Computed values

Calculations on Re replacing Al (Re_Al) in zinc blende AlAs with r²SCAN yield a net atomic charge of Re from Bader analysis, defect charge state +2 of 0.60 e, a net atomic charge of Re from Bader analysis, defect charge state +1 of 0.53 e, a net atomic charge of Re from Bader analysis, defect charge state 0 of 0.43 e and a net atomic charge of Re from Bader analysis, defect charge state -1 of 0.32 e. Calculations on Re replacing Al (Re_Al) in ordered In₀.₁₂₅Al₀.₈₇₅N (space group Cm) (alloy with ordered site occupancy, 4b crystallographic site with 4 adjacent nitrogen atoms, 1.90 Å away on average) with r²SCAN yield a net atomic charge of Re from Bader analysis, defect charge state +4 of 2.40 e, a net atomic charge of Re from Bader analysis, defect charge state +3 of 2.18 e, a net atomic charge of Re from Bader analysis, defect charge state +2 of 1.95 e, a net atomic charge of Re from Bader analysis, defect charge state +1 of 1.61 e, a net atomic charge of Re from Bader analysis, defect charge state 0 of 1.24 e and a net atomic charge of Re from Bader analysis, defect charge state -1 of 0.91 e.